Relaxed structures from a DFT study of interstitial Cu at the threading mixed (a+c) dislocation in ZnO (P63mc)

They can include metastable forms and reference structures, such as a clean host or a free molecule. Learned potentials proposed many of the starting structures, and made any amorphous part.

The host after the guest has left (336 O and 336 Zn atoms), relaxed in r2SCAN:
672
Lattice="19.4025 -19.5811 2.2742 19.1206 19.5811 -3.3933 0 0 10.4225" pbc="T T T"
O 21.903 9.308 -1.956
O 17.104 12.115 -2.014
O 23.559 12.135 -1.985
O 15.603 15.005 -1.97
O 20.35 12.115 -1.928
O 18.893 14.927 -1.828
O 22.135 14.937 -1.817
Zn 28.365 7.503 -1.749
Zn 13.821 10.29 -1.659
Zn 26.735 10.262 -1.602
O 17.653 17.733 -1.619
O 20.87 17.724 -1.608
Zn 15.417 7.359 -1.511
Zn 15.464 13.085 -1.47
Zn 26.897 4.746 -1.354
Zn 25.163 7.493 -1.416
Zn 17.025 10.221 -1.426
Zn 23.52 10.27 -1.382
Zn 25.186 13.07 -1.398
Zn 18.699 7.426 -1.307
Zn 21.957 7.464 -1.274
Zn 20.283 10.238 -1.326
Zn 18.715 13.028 -1.303
Zn 21.962 13.05 -1.281
Zn 17.248 15.831 -1.19
Zn 20.522 4.672 -1.098
Zn 23.745 4.688 -1.137
Zn 20.515 15.833 -1.129
Zn 35.74 0.902 -0.981
Zn 32.552 1.24 -0.951
Zn 28.879 2.096 -1.014
Zn 25.752 1.921 -0.901
Zn 19.269 18.625 -0.897
Zn 30.641 -0.538 -0.778
Zn 19.364 1.909 -0.816
Zn 22.563 1.906 -0.826
Zn 27.679 -0.828 -0.552
O 32.896 4.745 -0.642
Zn 21.336 -0.885 -0.481
Zn 24.532 -0.887 -0.511
O 8.456 1.948 -0.513
O 11.659 1.892 -0.528
Zn 34.593 3.729 -0.416
O 7.222 4.714 -0.284
Zn 26.586 -3.659 -0.151
Zn 13.016 0.565 -0.213
O 31.717 -4.414 -0.139
O 10.556 4.631 -0.122
O 9.034 7.486 -0.079
Zn 29.879 -3.587 0.001
Zn 3.649 0.924 0.029
Zn 6.85 0.94 0.013
Zn 10.033 0.885 0.002
O 29.912 4.754 0.062
O 10.7 10.329 0.06
Zn 28.383 -6.431 0.18
Zn 17.041 -3.738 0.158
Zn 5.587 3.741 0.247
O 12.311 7.393 0.172
O 28.283 7.532 0.216
Zn 8.837 3.722 0.31
O 13.874 10.312 0.336
O 13.962 4.411 0.357
Zn 7.368 6.549 0.44
O 26.672 10.301 0.366
Zn 31.627 -6.329 0.469
Zn 12.13 3.58 0.519
Zn 31.596 3.914 0.477
O 15.477 7.368 0.488
O 15.511 13.122 0.52
O 12.352 -4.724 0.648
O 33.833 -1.719 0.64
O 26.867 4.717 0.613
Zn 10.599 6.477 0.607
Zn 29.955 6.626 0.639
O 25.129 7.495 0.553
O 17.06 10.239 0.563
O 23.49 10.293 0.591
O 25.129 13.122 0.575
Zn 15.589 -6.571 0.697
O 18.725 7.413 0.679
O 21.955 7.455 0.702
O 20.285 10.252 0.653
O 18.725 13.063 0.68
O 21.937 13.09 0.696
O 10.75 -7.486 0.813
O 17.256 4.556 0.781
O 23.751 4.657 0.837
Zn 12.235 9.29 0.799
Zn 28.342 9.388 0.827
O 17.269 15.892 0.799
Zn 33.33 -3.643 0.861
O 20.539 4.63 0.887
Zn 13.829 6.334 0.941
O 20.496 15.89 0.854
Zn 14.017 -9.345 0.956
O 35.737 1.013 1.007
O 32.549 1.4 1.006
O 28.963 1.979 0.951
Zn 13.803 12.208 0.962
Zn 14.056 -3.922 1.054
O 25.792 1.869 1.081
Zn 26.782 6.607 1.097
Zn 15.403 9.273 1.074
Zn 25.129 9.363 1.139
O 19.242 18.693 1.081
O 7.596 -7.46 1.195
Zn 12.431 -6.586 1.232
O 9.302 -4.683 1.218
O 30.622 -0.55 1.169
O 16.175 1.724 1.189
O 19.385 1.836 1.171
O 22.592 1.855 1.158
Zn 28.497 3.85 1.181
Zn 17.069 12.113 1.206
Zn 15.562 14.959 1.243
Zn 17.081 6.479 1.258
Zn 23.585 6.55 1.331
Zn 18.659 9.306 1.253
Zn 21.912 9.336 1.279
Zn 20.337 12.113 1.303
Zn 23.568 12.141 1.254
Zn 10.827 -9.336 1.416
O 27.691 -0.893 1.407
Zn 35.49 -0.923 1.391
Zn 15.587 3.631 1.361
Zn 20.351 6.532 1.38
Zn 18.873 14.896 1.396
Zn 22.121 14.916 1.415
O 6.202 -4.627 1.475
O 11.335 -1.944 1.522
O 21.355 -0.955 1.503
O 24.559 -0.946 1.47
Zn 32.505 -0.636 1.539
Zn 25.372 3.753 1.485
O 34.529 3.876 1.54
O 14.931 -1.373 1.562
O 18.133 -1.017 1.566
Zn 18.906 3.732 1.56
Zn 22.167 3.744 1.586
Zn 17.643 17.669 1.609
Zn 20.851 17.685 1.621
Zn 9.257 -6.567 1.712
O 8.168 -1.817 1.661
O 12.974 0.592 1.742
Zn 10.952 -3.833 1.771
O 23.373 -3.744 1.793
O 26.648 -3.728 1.842
O 4.963 -1.825 1.752
Zn 27.445 1.019 1.795
Zn 30.676 1.462 1.794
Zn 34.211 1.961 1.842
O 20.149 -3.754 1.872
Zn 17.831 0.91 1.933
Zn 21.005 0.951 1.904
Zn 24.217 0.959 1.865
O 20.13 -14.887 2.044
O 23.354 -14.876 1.963
O 21.914 -6.54 2.044
O 25.16 -6.523 2.018
O 29.986 -3.647 1.998
O 3.669 0.968 2.011
O 6.878 0.99 1.993
O 10.051 0.959 1.975
O 21.9 -12.109 2.123
O 25.151 -12.087 2.091
O 23.576 -9.316 2.111
O 16.978 -3.878 2.119
Zn 7.825 -3.706 2.094
Zn 29.372 -1.723 2.079
Zn 14.859 0.638 2.111
O 20.345 -9.339 2.222
O 26.841 -9.285 2.154
O 18.703 -6.587 2.239
O 28.433 -6.448 2.166
Zn 4.628 -3.713 2.232
Zn 22.976 -1.845 2.217
Zn 26.177 -1.829 2.22
O 5.611 3.787 2.232
Zn 19.842 -18.689 2.344
O 16.961 -14.84 2.257
O 18.687 -12.096 2.3
Zn 19.779 -1.853 2.281
Zn 13.056 -1.449 2.345
Zn 9.83 -0.966 2.349
O 31.4 3.686 2.341
O 8.879 3.787 2.3
Zn 16.595 -1.967 2.381
Zn 6.587 -0.913 2.431
O 7.391 6.586 2.422
Zn 21.765 -15.873 2.55
O 17.12 -9.329 2.501
O 31.687 -6.322 2.471
Zn 21.786 -4.638 2.536
Zn 25.014 -4.615 2.508
Zn 3.36 -0.93 2.477
O 12.213 3.68 2.523
O 15.484 -12.082 2.648
Zn 33.068 4.673 2.6
O 10.641 6.51 2.595
O 29.863 6.545 2.607
Zn 18.578 -15.901 2.674
Zn 23.54 -13.049 2.685
Zn 25.211 -10.222 2.743
Zn 23.553 -7.431 2.687
Zn 26.795 -7.386 2.73
O 15.498 -6.543 2.661
Zn 18.645 -4.687 2.717
Zn 28.325 -4.51 2.66
Zn 11.735 1.747 2.69
Zn 2.068 1.859 2.735
Zn 5.279 1.89 2.706
Zn 8.492 1.881 2.718
Zn 20.327 -13.073 2.785
Zn 21.991 -10.259 2.784
Zn 28.447 -10.216 2.843
Zn 20.363 -7.466 2.806
O 12.28 9.288 2.794
O 28.267 9.33 2.794
O 13.926 -9.304 2.921
Zn 30.038 -7.344 2.924
O 13.857 -3.664 2.908
O 33.412 -3.563 2.864
Zn 7.239 4.684 2.94
O 13.885 6.329 2.944
Zn 17.153 -13.05 3.042
Zn 18.788 -10.257 2.977
Zn 31.589 -4.395 3.05
O 13.862 12.197 2.96
O 12.319 -12.049 3.125
Zn 17.176 -7.465 3.102
Zn 10.537 4.589 3.088
O 26.708 6.524 3.067
Zn 9.011 7.483 3.139
O 15.447 9.251 3.069
O 25.088 9.323 3.108
O 12.341 -6.503 3.2
Zn 15.516 -4.653 3.208
O 28.367 3.697 3.153
O 17.117 6.437 3.248
O 18.68 9.285 3.237
O 17.103 12.114 3.197
O 23.559 12.135 3.226
O 15.604 15 3.244
Zn 15.6 -10.245 3.329
Zn 30.04 4.714 3.279
O 23.545 6.492 3.306
O 21.903 9.309 3.255
Zn 10.659 10.34 3.277
O 20.35 12.114 3.284
O 10.742 -9.278 3.383
O 35.476 -0.85 3.365
O 15.652 3.551 3.368
O 20.347 6.486 3.36
Zn 12.246 7.384 3.38
O 18.894 14.925 3.384
O 22.136 14.937 3.394
Zn 13.991 -13.007 3.487
O 32.461 -0.585 3.485
O 25.296 3.666 3.46
Zn 13.847 4.409 3.537
Zn 28.364 7.497 3.456
Zn 13.82 10.295 3.55
Zn 14.014 -7.461 3.568
O 18.913 3.664 3.55
O 22.131 3.672 3.568
Zn 26.736 10.261 3.608
O 17.669 17.73 3.594
O 20.877 17.723 3.603
O 9.171 -6.496 3.681
O 10.813 -3.698 3.735
Zn 15.416 7.361 3.7
Zn 15.461 13.084 3.742
Zn 12.418 -10.212 3.786
O 24.148 0.878 3.849
O 27.359 0.928 3.786
O 30.595 1.282 3.761
O 34.192 2.084 3.821
Zn 25.163 7.493 3.796
Zn 17.024 10.221 3.785
Zn 23.52 10.27 3.829
Zn 25.187 13.069 3.812
Zn 12.519 -4.668 3.896
Zn 33.834 -1.858 3.873
O 17.79 0.838 3.91
O 20.958 0.874 3.885
Zn 26.894 4.745 3.861
Zn 18.698 7.426 3.904
Zn 21.956 7.466 3.937
Zn 20.282 10.238 3.885
Zn 18.714 13.027 3.908
Zn 21.962 13.05 3.93
O 29.222 -1.853 4.02
Zn 17.217 4.61 3.99
Zn 17.246 15.831 4.017
Zn 10.847 -7.443 4.058
O 7.739 -3.628 4.066
O 14.78 0.584 4.071
Zn 20.521 4.673 4.113
Zn 23.742 4.691 4.074
Zn 20.515 15.833 4.081
O 4.576 -3.651 4.209
O 22.925 -1.915 4.196
O 26.119 -1.906 4.198
Zn 35.735 0.898 4.23
Zn 28.9 2.083 4.195
O 19.85 -18.631 4.326
O 19.727 -1.926 4.259
O 12.971 -1.317 4.309
O 9.741 -0.876 4.336
Zn 32.511 1.263 4.271
Zn 25.752 1.928 4.313
Zn 19.278 18.625 4.316
Zn 7.638 -7.448 4.44
O 16.597 -2.093 4.358
O 6.518 -0.84 4.412
Zn 30.67 -0.627 4.366
Zn 16.159 1.86 4.399
Zn 19.364 1.91 4.396
Zn 22.562 1.91 4.386
O 21.775 -15.827 4.53
Zn 9.335 -4.711 4.466
O 21.73 -4.681 4.511
O 24.991 -4.654 4.491
O 3.313 -0.866 4.457
O 18.568 -15.832 4.65
O 32.965 4.84 4.551
O 23.543 -13.013 4.663
O 25.218 -10.203 4.723
O 23.532 -7.439 4.665
O 26.818 -7.387 4.716
O 18.551 -4.745 4.684
Zn 6.199 -4.648 4.715
O 28.367 -4.537 4.656
Zn 21.336 -0.884 4.731
Zn 24.527 -0.879 4.702
Zn 27.7 -0.828 4.67
O 2.021 1.915 4.714
O 5.237 1.944 4.686
O 8.457 1.946 4.698
O 11.659 1.891 4.683
O 20.309 -13.034 4.76
O 21.968 -10.241 4.758
O 28.477 -10.203 4.831
O 20.304 -7.477 4.775
Zn 11.257 -2.067 4.763
Zn 14.902 -1.292 4.794
Zn 18.118 -0.905 4.788
Zn 34.605 3.753 4.783
O 18.738 -10.242 4.945
O 30.097 -7.352 4.922
Zn 8.132 -1.869 4.891
O 7.223 4.71 4.927
O 17.107 -12.998 5.007
Zn 23.361 -3.679 5.015
Zn 26.627 -3.659 5.04
Zn 4.937 -1.862 4.982
Zn 13.017 0.564 4.998
Zn 18.27 -17.735 5.092
O 17.086 -7.497 5.069
O 31.719 -4.401 5.074
Zn 20.156 -3.672 5.102
O 10.556 4.628 5.089
O 9.034 7.479 5.132
Zn 23.396 -14.907 5.195
Zn 25.154 -6.471 5.249
O 15.36 -4.763 5.162
Zn 3.648 0.922 5.24
Zn 6.851 0.938 5.224
Zn 10.033 0.883 5.213
O 29.846 4.813 5.248
Zn 20.201 -14.926 5.282
Zn 25.163 -12.085 5.318
O 15.522 -10.254 5.294
Zn 23.592 -9.287 5.344
Zn 21.93 -6.484 5.279
Zn 29.974 -3.388 5.307
O 10.701 10.314 5.274
Zn 21.944 -12.112 5.36
Zn 26.831 -9.254 5.374
Zn 28.415 -6.382 5.37
Zn 17.044 -3.738 5.368
O 12.313 7.387 5.383
O 28.259 7.556 5.423
Zn 17.082 -14.889 5.507
O 13.902 -13.023 5.451
Zn 18.77 -12.105 5.545
Zn 20.392 -9.311 5.463
O 13.907 -7.508 5.532
Zn 18.749 -6.527 5.482
Zn 5.588 3.738 5.458
Zn 8.838 3.72 5.521
O 13.879 10.301 5.546
Zn 31.592 4.179 5.625
O 13.963 4.408 5.568
O 26.663 10.31 5.576
Zn 17.199 -9.331 5.742
Zn 31.623 -6.311 5.678
Zn 12.131 3.578 5.73
Zn 7.368 6.546 5.65
O 15.479 7.363 5.699
O 15.514 13.116 5.733
O 12.328 -10.257 5.752
O 26.86 4.715 5.828
Zn 10.6 6.473 5.818
O 25.124 7.495 5.764
O 17.062 10.237 5.774
O 23.488 10.294 5.803
O 25.126 13.126 5.786
Zn 15.591 -12.115 5.881
Zn 15.592 -6.573 5.907
O 12.352 -4.725 5.859
O 33.879 -1.73 5.859
Zn 29.932 6.676 5.851
O 18.725 7.412 5.891
O 21.955 7.454 5.914
O 20.286 10.252 5.865
O 18.727 13.063 5.892
O 21.937 13.091 5.908
O 10.749 -7.486 6.024
O 17.257 4.554 5.992
O 23.752 4.653 6.05
Zn 12.238 9.283 6.009
Zn 28.335 9.406 6.041
O 17.268 15.892 6.009
Zn 33.325 -3.628 6.065
O 20.541 4.629 6.098
O 20.495 15.891 6.065
Zn 14.017 -9.347 6.166
O 30.774 -1.36 6.152
O 35.742 1.001 6.215
O 29.029 1.968 6.179
Zn 13.831 6.331 6.152
Zn 13.811 12.192 6.173
Zn 14.056 -3.926 6.263
O 32.498 1.252 6.262
O 25.822 1.861 6.299
Zn 26.777 6.607 6.309
Zn 15.407 9.267 6.285
Zn 25.126 9.363 6.349
O 19.235 18.693 6.295
Zn 12.427 -12.101 6.375
O 7.596 -7.461 6.406
Zn 12.43 -6.587 6.442
O 9.302 -4.683 6.43
O 16.177 1.724 6.401
O 19.39 1.836 6.382
O 22.603 1.854 6.371
Zn 28.492 3.847 6.384
Zn 17.072 12.11 6.417
Zn 15.563 14.955 6.448
Zn 17.082 6.477 6.47
Zn 23.584 6.547 6.542
Zn 18.661 9.305 6.464
Zn 21.912 9.335 6.49
Zn 20.338 12.113 6.514
Zn 23.567 12.141 6.465
Zn 10.824 -9.337 6.625
Zn 35.503 -0.931 6.61
Zn 15.588 3.63 6.573
Zn 20.351 6.531 6.591
Zn 18.872 14.897 6.606
Zn 22.12 14.917 6.626
O 6.202 -4.628 6.686
O 11.337 -1.944 6.733
O 21.361 -0.954 6.714
O 24.573 -0.944 6.683
O 27.771 -0.92 6.657
Zn 25.372 3.744 6.697
O 34.511 3.841 6.739
O 14.934 -1.369 6.773
O 18.136 -1.014 6.777
Zn 32.446 -0.719 6.769
Zn 18.907 3.731 6.771
Zn 22.167 3.742 6.798
Zn 17.634 17.669 6.818
Zn 20.848 17.685 6.832
Zn 9.256 -6.568 6.923
O 8.17 -1.817 6.872
Zn 10.952 -3.833 6.982
O 23.368 -3.742 7
O 26.631 -3.743 7.037
O 4.965 -1.826 6.963
O 12.975 0.592 6.954
Zn 27.486 1.005 6.996
Zn 34.19 1.919 7.011
O 18.217 -17.665 7.07
O 20.15 -3.75 7.081
Zn 17.834 0.912 7.144
Zn 21.012 0.953 7.115
Zn 24.232 0.961 7.077
Zn 30.783 1.822 7.058
O 23.355 -14.879 7.174
O 25.155 -6.529 7.231
O 3.67 0.968 7.222
O 6.878 0.99 7.204
O 10.052 0.958 7.186
O 20.135 -14.887 7.255
O 21.903 -12.11 7.334
O 25.149 -12.095 7.3
O 23.575 -9.319 7.321
O 21.914 -6.538 7.254
O 16.979 -3.874 7.329
O 29.944 -3.78 7.321
Zn 7.825 -3.707 7.304
Zn 14.86 0.639 7.323
O 20.349 -9.335 7.433
O 26.834 -9.308 7.359
O 18.708 -6.579 7.449
O 28.416 -6.516 7.356
Zn 4.628 -3.714 7.443
Zn 22.984 -1.842 7.427
Zn 26.192 -1.836 7.404
Zn 29.391 -1.822 7.412
O 5.61 3.786 7.443
O 16.983 -14.828 7.472
O 18.699 -12.088 7.512
Zn 19.783 -1.849 7.492
O 31.389 3.75 7.456
O 8.88 3.786 7.511
Zn 19.838 -18.69 7.554
Zn 16.597 -1.963 7.591
Zn 13.058 -1.451 7.556
Zn 9.831 -0.967 7.56
Zn 6.588 -0.914 7.642
O 7.389 6.585 7.634
O 17.133 -9.313 7.709
O 31.696 -6.356 7.68
Zn 21.784 -4.635 7.746
Zn 25 -4.618 7.718
Zn 3.364 -0.93 7.689
O 12.213 3.68 7.734
Zn 21.768 -15.876 7.761
O 15.516 -12.044 7.848
Zn 28.257 -4.601 7.843
Zn 33.102 4.653 7.837
O 10.642 6.509 7.807
O 29.865 6.553 7.816
Zn 18.586 -15.903 7.887
Zn 23.539 -13.054 7.897
Zn 23.548 -7.435 7.898
Zn 26.777 -7.417 7.939
O 15.501 -6.536 7.872
Zn 18.647 -4.681 7.929
Zn 11.736 1.747 7.901
Zn 2.068 1.858 7.946
Zn 5.28 1.889 7.918
Zn 8.493 1.88 7.929
Zn 20.331 -13.075 7.997
Zn 21.99 -10.261 7.995
Zn 25.204 -10.234 7.953
Zn 20.363 -7.463 8.018
O 12.28 9.287 8.006
O 28.268 9.334 8.008
Zn 28.445 -10.223 8.053
O 13.931 -9.295 8.132
Zn 30.037 -7.355 8.132
O 13.856 -3.66 8.116
O 33.407 -3.574 8.077
Zn 18.793 -10.25 8.189
Zn 7.239 4.682 8.152
O 13.886 6.329 8.156
O 13.865 12.193 8.175
Zn 17.165 -13.038 8.253
O 12.322 -12.035 8.344
Zn 17.181 -7.451 8.314
Zn 31.596 -4.429 8.254
Zn 10.537 4.587 8.3
O 26.71 6.527 8.279
O 15.449 9.25 8.281
O 25.088 9.323 8.32
O 12.34 -6.498 8.411
Zn 15.517 -4.646 8.418
O 28.387 3.716 8.355
Zn 9.01 7.479 8.351
O 18.68 9.285 8.449
Zn 15.615 -10.215 8.543
Zn 30.052 4.744 8.527
O 17.118 6.437 8.459
O 23.546 6.49 8.517
Zn 10.658 10.333 8.486
O 10.738 -9.269 8.593
O 35.455 -0.853 8.589
O 15.652 3.551 8.58
O 20.348 6.485 8.572
Zn 12.246 7.382 8.592
Zn 14.03 -12.925 8.712
O 32.398 -0.609 8.728
O 25.302 3.663 8.671
Zn 13.848 4.409 8.749
Zn 14.016 -7.451 8.778
O 18.914 3.663 8.762
O 22.133 3.67 8.779
O 9.169 -6.493 8.892
O 10.812 -3.696 8.947
O 30.611 1.355 8.946
Zn 12.418 -10.191 8.995
O 27.362 0.92 8.979
O 34.21 2.078 8.987
Zn 12.52 -4.663 9.108
Zn 33.811 -1.866 9.064
O 17.79 0.838 9.121
O 20.958 0.873 9.095
O 24.149 0.872 9.058
Zn 17.217 4.609 9.201
Zn 10.847 -7.435 9.27
O 7.737 -3.626 9.277
O 14.78 0.585 9.283
O 4.574 -3.649 9.42
O 22.924 -1.917 9.407
O 26.121 -1.919 9.384
O 29.297 -1.878 9.377
O 19.851 -18.631 9.537
O 19.725 -1.927 9.47
O 12.97 -1.316 9.52
O 9.74 -0.874 9.547
O 16.596 -2.093 9.569
O 6.516 -0.838 9.624
Zn 16.159 1.86 9.61
O 21.772 -15.827 9.741
Zn 7.635 -7.441 9.652
Zn 9.334 -4.707 9.677
O 21.72 -4.684 9.722
O 24.969 -4.661 9.703
O 3.31 -0.865 9.669
O 28.276 -4.606 9.845
O 18.564 -15.836 9.863
O 23.539 -13.016 9.875
O 25.209 -10.213 9.935
O 23.522 -7.445 9.876
O 26.796 -7.412 9.928
O 18.546 -4.748 9.896
Zn 6.197 -4.644 9.926
O 2.022 1.917 9.925
O 5.237 1.946 9.897
O 20.303 -13.037 9.972
O 21.962 -10.244 9.97
O 28.474 -10.207 10.043
O 20.298 -7.481 9.987
Zn 11.256 -2.065 9.975
Zn 14.901 -1.291 10.005
Zn 18.118 -0.906 10
O 30.086 -7.353 10.137
Zn 8.131 -1.867 10.102
O 17.097 -13.013 10.22
O 18.731 -10.249 10.158
Zn 23.345 -3.68 10.231
Zn 4.935 -1.861 10.194
Zn 18.269 -17.739 10.305
O 17.081 -7.501 10.281
Zn 20.15 -3.673 10.315
Zn 23.394 -14.91 10.408
O 15.356 -4.762 10.373
Zn 20.196 -14.929 10.494
Zn 25.159 -12.093 10.532
O 15.518 -10.264 10.508
Zn 21.923 -6.487 10.491
Zn 25.142 -6.477 10.459
Zn 21.94 -12.115 10.572
Zn 23.586 -9.292 10.556
Zn 26.821 -9.274 10.591
Zn 17.064 -14.909 10.713
O 13.902 -13.044 10.672
Zn 20.386 -9.315 10.675
O 13.906 -7.508 10.743
Zn 18.744 -6.53 10.695
Zn 18.76 -12.114 10.755
O 12.328 -10.256 10.96
Zn 17.195 -9.335 10.957
Zn 15.592 -12.121 11.107
Zn 12.433 -12.096 11.584
O 18.221 -17.667 12.282
